DFT results

| Compound | Case | Theory | Result |
|---|---|---|---|
| polar o-ZrO2 with 12.5% of the cations replaced by Gd and 3.12% of the O sites left vacant as compensation | lattice-matched to the polar phase's (001) plane under 0% biaxial strain, own minimum-energy orientation, cation disorder from a single Zr28Gd4O62 SQS | r2SCAN+rVV10 | effective coordination number of Gd 6.9; mean bond length of Gd 2.331 Å; effective coordination number of Zr 6.5; mean bond length of Zr 2.137 Å; effective coordination number of O 3.3; mean bond length of O 2.150 Å |
| antipolar orthorhombic Pbca HfO2 with a gadolinium cation fraction of 12.5% and a compensating oxygen-vacancy concentration of 3.12% of O sites | lattice-matched to the polar phase's (111) plane under -2% biaxial strain, own minimum-energy orientation, cation disorder from a single Hf28Gd4O62 SQS | r2SCAN+rVV10 | effective coordination number of Gd 6.9; mean bond length of Gd 2.309 Å; effective coordination number of Hf 6.6; mean bond length of Hf 2.116 Å; effective coordination number of O 3.4; mean bond length of O 2.129 Å |